DFT results

Fe2GeS2Se (space group Pc), uniaxial [001] strain of -1.6%; PET-OMAD-S (machine-learned potential); total energy per atom referenced to zero strain: 2.804 meV atom⁻¹; σ_uniaxial (tensile > 0): -4.083 GPa
ScSbSeTe2 (space group P2_1/m), (001) in-plane biaxial strain of -3%; PET-OMAD-S+D3(BJ) (machine-learned potential); total energy per atom referenced to zero strain: 11.25 meV atom⁻¹; half-trace of the in-plane stress tensor (compression negative): -2.288 GPa
wurtzite gallium nitride (space group P6_3mc), (11-20) in-plane biaxial strain of -3%; GGA-PBE; total energy per atom referenced to zero strain: 25.97 meV atom⁻¹; half-trace of the in-plane stress tensor (compression negative): -11.51 GPa
SnPb4S5 (space group Immm), applied [100]–[001] shear of +2.25%; r²SCAN; total energy per atom referenced to zero strain: 2.536 meV atom⁻¹; shearing stress: 1.376 GPa
Sc2InGaO6 (space group P-3m1), +1.5% uniaxial strain along [0001], other dimensions held; GGA-PBE; total energy per atom referenced to zero strain: 1.913 meV atom⁻¹; σ_uniaxial (tensile > 0): 3.562 GPa
In6As5N (space group P31m), -2.4% biaxial strain in the (0001) plane; GFN1-xTB (tight binding); total energy per atom referenced to zero strain: 8.406 meV atom⁻¹; half-trace of the in-plane stress tensor (compression negative): -2.208 GPa
Hg2Zn5S6Se (space group R3m), -1.5% biaxial strain in the (0001) plane; WC; total energy per atom referenced to zero strain: 3.414 meV atom⁻¹; half-trace of the in-plane stress tensor (compression negative): -1.670 GPa
AlGa2InO6 (space group R3), (0001) in-plane biaxial strain of -3%; MACE-MPA-0 (machine-learned potential); total energy per atom referenced to zero strain: 24.86 meV atom⁻¹; half-trace of the in-plane stress tensor (compression negative): -13.31 GPa
MoW3O12 (space group P4/mmm), (110) biaxial strain, ε_∥ = +2.4%, ε_⊥ = 0; GGA-PBEsol; total energy per atom referenced to zero strain: 25.12 meV atom⁻¹; half-trace of the in-plane stress tensor (compression negative): 11.99 GPa
Mo2WSi6 (space group C222), uniaxial [010] strain of +0.8%; TPSS; total energy per atom referenced to zero strain: 1.031 meV atom⁻¹; σ_uniaxial (tensile > 0): 3.137 GPa
Ge2Si (space group Imma), applied [001]–[100] shear of +2.25%; GGA-PBEsol; total energy per atom referenced to zero strain: 2.273 meV atom⁻¹; shearing stress: 1.486 GPa
Ta6MnCoC8 (space group C2/m), +1% biaxial strain in the (100) plane; MACE-MPA-0 (machine-learned potential); total energy per atom referenced to zero strain: 2.770 meV atom⁻¹; half-trace of the in-plane stress tensor (compression negative): 4.260 GPa